| compound | space group | theory | remark | bulk modulus [GPa] |
|---|---|---|---|---|
| Mg8LaAg4 | I4/mmm | GGA-PBEsol | - | 57 |
| Cr2SbTe6 | P-31m, #162 | MACE-MPA-0 (machine-learned potential) | not the ground state | 36 |
| SnTiV2 | P42/mmc, #131 | PET-MAD-S 1.6 (machine-learned potential) | doubtful: the cell is unstable against strain in DFT | 139 |
| SrCa4Ag2 | P21/m | PET-OMat-S (machine-learned potential) | - | 23 |
| SrCuCrAs2 | I-4m2 | MACE-MPA-0 (machine-learned potential) | - | 52 |
| Au2Y3Zn | P4/mmm, #123 | PET-OMAD-S (machine-learned potential) | - | 77 |
| Ni7Pt3 | C2/m, #12 | MEAM (force field) | - | 211 |
| AgAu5Pd6 | P2/m, #10 | PET-MAD-S 1.6 (machine-learned potential) | - | 138 |
| AlO3Pb | Pm-3m, #221 | r²SCAN | - | 160 |
| Re6Fe6AlGa3 | Fmm2 | PET-OMat-S (machine-learned potential) | - | 195 |
| Hg3S2Se2Te2Zn3 | Cm, #8 | PET-OMat-S (machine-learned potential) | - | 46 |
| ordered Sc1.5In0.5N | P63/mmc, #194 | GGA-PBEsol | - | 129 |
| HfAuAl | P-62m | GGA-PBEsol | - | 152 |
| Ag6Al2Cu3In | C2/m, #12 | MACE-MPA-0 (machine-learned potential) | - | 92 |
| CsO4OsRb | I-4, #82 | r²SCAN | - | 16 |
| NiPd3 | I4/mmm, #139 | MEAM (force field) | - | 191 |
| ordered Cd0.5Hg0.5S0.5Se0.5 | P3m1, #156 | PET-OMat-S (machine-learned potential) | - | 46 |
| Cr12Sn3Si | Fm-3 | GGA-PBEsol | - | 217 |
| O3Sr | Aea2, #41 | MACE-MPA-0+D3(BJ) (machine-learned potential) | - | 68 |
| Ba2O5RbTa | Immm, #71 | GGA-PBEsol | - | 91 |
| AgIn4Rh5 | P4/mmm, #123 | GGA-PBEsol | - | 174 |
| Tl2HfCl4I2 | C2/m | GGA-PBEsol | - | 14 |
| AlBa2OSr | P4/mmm, #123 | SevenNet-l3i5 (machine-learned potential) | - | 30 |
| BaTaO3 | Pm-3m | DFT-LDA | - | 210 |
| Ga2Nb3W3 | R32, #155 | SevenNet-l3i5 (machine-learned potential) | - | 200 |
| AuMgO2 | Cmmm, #65 | SevenNet-0 (machine-learned potential) | - | 125 |
| Cs2O4Os | I-42m, #121 | HSE | - | 14 |
| AlRu5Ti4 | P4/mmm, #123 | GGA-PBEsol | - | 230 |
| Al2CuMo | P4/mmm, #123 | PET-OMat-S (machine-learned potential) | - | 146 |
| AuFe2Ga4PtRh8 | I4/mmm, #139 | GGA-PBEsol | - | 225 |
| CsCl-type AlSc | - | SevenNet-0 (machine-learned potential) | - | 87 |
| Na2LaYS4 | P2/m | vdW-DF2 | - | 41 |